{"compound": "Hf2Si2O5N2 glass", "system": "one He atom, at one cell's bottleneck, in a ring of 2 Hf, 2 Si, 2 N and 2 O atoms, centred 1.84 Å from the nearest atom of the undisturbed glass, closest contact He to O 2.06 Å, at the transition state", "method": "r2SCAN+rVV10", "remark": "a learned potential made the glass", "q_Bader(He) [e]": -0.06, "largest atomic displacement u_max (glass atoms only) [Å]": 0.26, "glass strain energy [eV]": 0.31}
{"compound": "Ta3N5 glass", "system": "one He atom, at one cell's bottleneck, in a ring of 4 Ta and 4 N atoms, centred 1.66 Å from the nearest atom of the undisturbed glass, closest contact He to N 1.94 Å, at the transition state", "method": "r2SCAN+rVV10", "remark": "a learned potential made the glass", "q_Bader(He) [e]": -0.06, "largest atomic displacement u_max (glass atoms only) [Å]": 0.30, "glass strain energy [eV]": 0.39}
{"compound": "GeO2 glass", "system": "one He atom, most stable site in a single supercell, center 3.09 Å from the nearest unperturbed host atom, shortest guest–host distance d(He–O) = 3.08 Å, static", "method": "r2SCAN+rVV10", "remark": "a learned potential made the glass", "q_Bader(He) [e]": -0.01, "largest atomic displacement u_max (glass atoms only) [Å]": 0.03, "glass strain energy [eV]": 0.00}
{"compound": "NiAl", "space_group": "No. 221", "system": "He(i) migration, rate-limiting transition state for 3D diffusion, He with 2 Ni and 3 Al neighbors", "method": "r²SCAN", "He Bader charge [e]": -0.20, "Bader atomic volume of helium [Å³]": 4.1}
{"compound": "W", "space_group": "No. 223", "system": "helium in an interstitial position (He(i)), a further low-energy defect structure, 4 W adjacent to the He atom, which lies 1.61 Å from the closest ideal W site", "method": "r²SCAN", "He Bader charge [e]": -0.20, "Bader atomic volume of helium [Å³]": 3.4}
{"compound": "an extra He atom in amorphous Ta2N", "system": "in one cell, at the most stable site, with nearby atoms Ta 1.98, N 2.37, Ta 2.50 Å away", "method": "r²SCAN", "remark": "a most stable site has a host atom moved to another place, and a lower one may have been missed; a learned potential made the glass", "q_Bader(He) [e]": -0.08, "He partial volume (approx.) [Å³]": 8.4, "largest shift in a host atom's position (one nitrogen atom) [Å]": 2.46}
{"compound": "an extra He atom in amorphous Ti42Si8N50", "system": "in one cell, at the highest saddle of the easiest endless path, with nearby atoms Ti 1.88, Ti 1.96, Ti 2.07 Å away", "method": "r²SCAN", "remark": "a learned potential made the glass", "q_Bader(He) [e]": -0.12, "He partial volume (approx.) [Å³]": 6.6, "largest shift in a host atom's position (one silicon atom) [Å]": 0.44}